Computed values

At the transition-state theory on ωB97M-V//r2SCAN+rVV10 level, the reaction Ru(acac)(CO)2* + H2 → RuH(CO)2* + Hacac on methylated amorphous SiO2 (a model of SiOCH), with 2.8 Si-CH3 and 1.4 OH per nm², carrying the product of O-H* + Ru(acac)2(CO)2 → O-Ru(acac)(CO)2* + Hacac (1.45 nm² cell, gas at 10 Pa) (remark: not checked against measurements; one patch of a glass that a learned potential made; the slab may have a lower form) shows a log10 of the site-normalized net reaction rate in s⁻¹ at 150 °C, with competing channels neglected of -3.4, a log10 of the site-normalized net reaction rate in s⁻¹ at 250 °C, with competing channels neglected of -2.3, a log10 of the site-normalized net reaction rate in s⁻¹ at 350 °C, with competing channels neglected of -1.6 and a log10 of the site-normalized net reaction rate in s⁻¹ at 450 °C, with competing channels neglected of -1.1.